| crystal | system | method | remark | result |
|---|---|---|---|---|
| pristine RuO₂(110) | ordered monolayer of the phosphonic acid C6H7O3P (R-PO(OH)2 → RPO3H* + H*, R = phenyl, H* on a surface anion), packing density 3.4 molecules/nm², 2 per supercell | rev-vdW-DF2 | r2SCAN+rVV10's magnetism here may be an artefact; without spin, though the layer may be magnetic | mean number of bonds to the surface 1.5 per molecule; mean bond length from the molecule's O to the surface's Ru 2.06 Å |
| pristine GaN(10-10) | ordered monolayer of the phosphonic acid C6H7O3P (R-PO(OH)2 → RPO3H* + H*, R = phenyl, H* on a surface anion), packing density 4.06 molecules/nm², 2 per supercell | rev-vdW-DF2 | protons moved, so the layer isn't quite the equation's product | mean number of bonds to the surface 1.5 per molecule; mean bond length from the molecule's O to the surface's Ga 1.87 Å |
| clean tantalum (110) surface | ordered monolayer of the phosphonic acid C18H39O3P (R-PO(OH)2 → RPO3H* + ½ H2, R = octadecyl), packing density 5.21 molecules/nm², 2 per supercell | rev-vdW-DF2 | - | mean number of bonds to the surface 3 per molecule |
| bare Rh(111) | ordered monolayer of the carboxylic acid C7H6O2 (R-COOH → RCOO* + ½ H2, R = phenyl), 4.6 molecules per nm², 2 per cell | rev-vdW-DF2 | - | mean number of bonds to the surface 2 per molecule; mean bond length from the molecule's O to the surface's Rh 2.08 Å |
| clean nickel (111) surface | ordered monolayer of the carboxylic acid C13H10O2 (R-COOH → RCOO* + ½ H2, R = biphenyl-4-yl), packing density 4.81 molecules/nm², 2 per supercell | rev-vdW-DF2 | - | mean number of bonds to the surface 2 per molecule; mean bond length from the molecule's O to the surface's Ni 1.94 Å |
| pristine TiN(100) | ordered monolayer of the phosphonic acid C6H2F5O3P (R-PO(OH)2 → RPO3H* + ½ H2, R = pentafluorophenyl), packing density 3.2 molecules/nm², 2 per supercell | rev-vdW-DF2 | - | mean number of bonds to the surface 2 per molecule; mean bond length from the molecule's O to the surface's Ti 2.10 Å |
| clean iridium (111) surface | ordered monolayer of the thiol C6HF5S (R-SH → RS* + ½ H2, R = pentafluorophenyl), packing density 3.93 molecules/nm², 2 per supercell | rev-vdW-DF2 | - | mean number of bonds to the surface 3 per molecule; mean bond length from the molecule's S to the surface's Ir 2.51 Å |
| pristine (110) surface of rutile TiO₂ | ordered monolayer of the carboxylic acid C7HF5O2 (R-COOH → RCOO* + H*, R = pentafluorophenyl, H* on a surface anion), packing density 2.61 molecules/nm², 1 per supercell | rev-vdW-DF2 | sensitive to the slab's thickness | mean number of bonds to the surface 2 per molecule; mean bond length from the molecule's O to the surface's Ti 2.09 Å |
| bare tetragonal SrTiO3(001), TiO2-ended | ordered monolayer of the amine C6H7N (R-NH2 → RNH2*, R = phenyl), packing density 2.2 molecules/nm², 2 per supercell | rev-vdW-DF2 | - | mean number of bonds to the surface 1 per molecule; mean bond length from the molecule's N to the surface's Ti 2.33 Å |
| clean monoclinic ZrO₂(001) | ordered monolayer of the sulfonic acid C6H6O3S (R-SO3H → RSO3* + H*, R = phenyl, H* on a surface anion), packing density 3.73 molecules/nm², 1 per supercell | rev-vdW-DF2 | includes a rearrangement of the surface | mean number of bonds to the surface 2 per molecule; mean bond length from the molecule's O to the surface's Zr 2.35 Å |